{"compound": "thermal atomic layer deposition of WSi₂ from WCl₆ followed by SiH₂I₂ on the Si-terminated (112) surface of tetragonal WSi₂", "system": "doses: 10 Pa for 2 s then 100 Pa for 10 s, with 5 s purges", "method": "a mean-field microkinetic model on r²SCAN+rVV10//rev-vdW-DF2 (worse than guessing on published processes)", "remark": "this model missed its lab check; some by-products' volatility is assumed; saturation is unsure, as dense layers rebuild the surface; no growth of WSi2, with solid WCl2 favoured; that may be false, as this functional puts deposition too far uphill; not yet steady", "net per-cycle Si growth at 100 °C [atoms/nm²]": -0.12, "net per-cycle W growth at 100 °C [atoms/nm²]": 0.00}
{"compound": "thermal ALD of TiSi2 on Si-terminated C54-TiSi2(111) from Ti(N(CH3)2)3Cp, then SiCl4, then H2", "system": "doses: 10 Pa for 2 s then 100 Pa for 10 s then 100 Pa for 10 s, with 5 s purges", "method": "a mean-field microkinetic model on optB88-vdW//rev-vdW-DF2 (worse than guessing on published processes)", "remark": "this model missed its lab check; the model has no sink for the precursor's carbon, so any that stays limits growth; saturation is unsure, as dense layers rebuild the surface; no growth of TiSi2, with solid SiC favoured; that may be false, as this functional puts deposition too far uphill; not yet steady", "net per-cycle Si growth at 400 °C [atoms/nm²]": -0.0074, "net per-cycle Ti growth at 400 °C [atoms/nm²]": -0.0062}